tetragonal TiVAu (P4/nmm); r2SCAN meta-GGA; density of states at the Fermi energy 1.01 per eV per atom
orthorhombic RuCuAl (Cmmm); r2SCAN meta-GGA; density of states at the Fermi energy 0.42 per eV per atom
tetragonal ScVP (P4/nmm); r2SCAN meta-GGA; density of states at the Fermi energy 0.50 per eV per atom
monoclinic Mg$_8$Ga$_2$Sn (C2/m); r2SCAN meta-GGA; density of states at the Fermi energy 0.28 per eV per atom
monoclinic Mg$_3$In$_4$Sn$_4$ (C2/m); r2SCAN meta-GGA; density of states at the Fermi energy 0.38 per eV per atom
Ba3SrPt3 (R-3); r2SCAN meta-GGA; density of states at the Fermi energy 0.45 per eV per atom
orthorhombic VAs (Cmcm); r2SCAN meta-GGA; density of states at the Fermi energy 0.54 per eV per atom
orthorhombic Ti$_3$Nb$_3$Si$_4$ (Amm2); r2SCAN meta-GGA; density of states at the Fermi energy 0.31 per eV per atom
Sc7Ru3 (C2/m); r2SCAN meta-GGA; density of states at the Fermi energy 0.80 per eV per atom
rhombohedral SrAl (R$\bar{3}$m); r2SCAN+rVV10; density of states at the Fermi energy 0.40 per eV per atom
orthorhombic AuZn$_6$Ga$_2$ (Immm); r2SCAN meta-GGA; density of states at the Fermi energy 0.29 per eV per atom
hexagonal HfMnGa (P6$_3$/mmc); r2SCAN meta-GGA; density of states at the Fermi energy 0.41 per eV per atom
monoclinic Ni$_3$TeO$_8$ (P2); r2SCAN+U; density of states at the Fermi energy 0.030 per eV per atom
Cu2Au6In (C2/m); r2SCAN meta-GGA; density of states at the Fermi energy 0.26 per eV per atom
orthorhombic AcZn$_2$AlSi (Imm2); r2SCAN meta-GGA; density of states at the Fermi energy 0.24 per eV per atom
hexagonal Y$_2$Fe$_3$Ir (P6$_3$/mmc); r2SCAN meta-GGA; density of states at the Fermi energy 0.55 per eV per atom